Simulation summary

[r2SCAN + one-dimensional multiphonon theory with HSE06 coupling] beta-silicon nitride (P63/m), Se substitutional on N, on the N site with 3 Si neighbours at a mean 1.73 Å, net spin 1 μB at charge 0 and 0 μB at charge -1 (remark: one charge is never the lowest (negative U); from an extrapolated curve; other routes probably dominate; such values missed their lab check badly, and real capture can be far faster): direct nonradiative multiphonon hole capture cross section at T = 300 K, initial charge state -1 = 2.4e-19 cm²
[DD-r2SCAN + one-dimensional multiphonon theory with HSE06 coupling] baddeleyite-type hafnia, interstitial Ag, net spin 0 μB at charge +1 and 1 μB at charge 0 (remark: one charge is never the lowest (negative U); from an extrapolated curve; near or past the s-wave limit, so it only shows fast capture; such values missed their lab check badly, and real capture can be far faster): direct MPE electron capture cross section at 300 K (initial charge +1) = 1e-12 cm²
[r2SCAN + one-dimensional multiphonon theory with HSE06 coupling] wurtzite gallium(III) nitride (P63mc), vacancy on the N sublattice next to a Si substitutional on Ga, net spin 0 μB at charge +2 and 1 μB at charge +1 (remark: the pair isn't bound at some charges; from an extrapolated curve; such values missed their lab check badly, and real capture can be far faster): direct MPE electron capture cross section at 300 K (initial charge +2) = 4.8e-14 cm²
[DD-r2SCAN + one-dimensional multiphonon theory with HSE06 coupling] 4H-silicon carbide, interstitial Co, net spin 2 μB at charge +1 and 1 μB at charge 0, in a metastable form at charge +1 (remark: one charge is never the lowest (negative U); from an extrapolated curve; other routes probably dominate; such values missed their lab check badly, and real capture can be far faster): direct MPE electron capture cross section at 300 K (initial charge +1) = 1.6e-22 cm², direct nonradiative multiphonon hole capture cross section at T = 300 K, initial charge state 0 = 1.2e-20 cm²